a-SiO₂ with an OH site density of 4.1 sites/nm², reaction O-H* + RuCp2 → O-Ru(C5H5)* + CpH (RuCp2 = bis(cyclopentadienyl)ruthenium) at a full inhibitor layer of (dimethylamino)trimethylsilane (bound by SiMe3(NMe2) + H* → SiC3H9* + C2H7N; 2.8 per nm²), less one molecule per cell,, 10 Pa gas pressure, 1.45 nm² cell / transition-state theory on ωB97M-V//r2SCAN+rVV10 (remark: not checked against measurements; one patch of a glass that a learned potential made; the slab has a lower form; with estimated vibrations) / Arrhenius E_a of the reaction from the adsorbed state at 250 °C: 2.43 eV / log10 of the rate constant from the adsorbed state in s⁻¹ at 250 °C: -11.8 / log10 k_r (reverse reaction, k_r in s⁻¹) at 250 °C: 2.6 / Arrhenius desorption energy E_des of the gaseous product, T = 250 °C: 1.28 eV / log10 of the desorption rate constant of the gaseous product in s⁻¹ at 250 °C: 5.7 / log10 of the reaction probability at 250 °C: -21.7
a-Si₃N₄ with an areal density of 4.3 per nm² for NH₂ and 4.3 per nm² for NH, reaction N-H* + HfI4 → N-HfI3* + HI at a full inhibitor layer of butanal (bound by butanal → C4H8O*; 0.9 per nm²), 10 Pa gas pressure, 1.16 nm² cell / transition-state theory on r2SCAN+rVV10 (remark: not checked against measurements; its edge-sharing tetrahedra may be unusually reactive; one patch of a glass that a learned potential made; the slab has a lower form; with estimated vibrations) / Arrhenius E_a of the reaction from the adsorbed state at 250 °C: 0.52 eV / log10 of the prefactor of the reaction from the adsorbed state in s⁻¹ at 250 °C: 13.1 / log10 of the rate constant from the adsorbed state in s⁻¹ at 250 °C: 8.1 / log10 of the reaction probability at 250 °C: 0.0
bare Ru(0001), reaction [C4H9S]* + RuCp2 → C5H5* + [C4H9S]Ru(C5H5) (RuCp2 = bis(cyclopentadienyl)ruthenium) at a full inhibitor layer of butanethiol (bound by BuSH → C4H9S* + ½ H2; 5.7 per nm²), 1.57 nm² cell, gas at 10 Pa / transition-state theory on rev-vdW-DF2//r2SCAN+rVV10 (remark: not checked against measurements; a higher saddle may lie on the way; an inhibitor lifts off the surface, over an unknown barrier; from a constrained structure, not a true saddle; includes a rearrangement of the surface; the top may be a constrained point on the way into the layer; with estimated vibrations) / Arrhenius E_a of the reaction from the adsorbed state at 250 °C: 4.29 eV / log10 of the rate constant from the adsorbed state in s⁻¹ at 250 °C: -29.3 / log10 of the reaction probability at 250 °C: -41.6